Computed values

Ti2CrNi (space group P4/mmm) by r2SCAN meta-GGA => site-resolved magnetic moment (Ti) -0.35 Bohr magnetons, site-resolved magnetic moment (Cr) 1.52 Bohr magnetons, site-resolved magnetic moment (Ni) -0.12 Bohr magnetons